First-principles data

In4GaP3Bi2 (Imm2) / TASK / electronic density of states near the Fermi level (within about 0.2 eV) 0.033 states/eV per atom
TaSnSe2 (P-6m2) / r2SCAN meta-GGA / resistivity–mean free path product in the basal plane 16.71 10⁻¹⁶ Ω m² / (ρλ)_c 61.06 10⁻¹⁶ Ω m²
Ba3In2As3P (C2), at 4 GPa / HSE06 hybrid DFT (remark: without LO-TO splitting) / top zone-centre optical mode 330 cm-1
Be5Pt (F-43m), -3.6% biaxial strain in the (001) plane, other dimensions held / HSE12 / calculated E_g 0.46 eV